Task: estimate the harmonic transition-state theory on r²SCAN+rVV10//rev-vdW-DF2 result for the reaction MoH* + H* → Mo* + H₂* on Mo(110) (remark: the same calculation in rev-vdW-DF2 missed its lab check on barriers; only an estimate, as no saddle converged).
Answer: log₁₀(k1/s⁻¹), forward step, per site with θ = 1 for each adsorbed reactant, T = 200 °C 2.3, log₁₀(k1/s⁻¹), forward step, per site with θ = 1 for each adsorbed reactant, T = 300 °C 4.4, log₁₀(k1/s⁻¹), forward step, per site with θ = 1 for each adsorbed reactant, T = 400 °C 5.9 and log10(k_rev/s⁻¹) at 300 °C, per site at unit coverages 12.2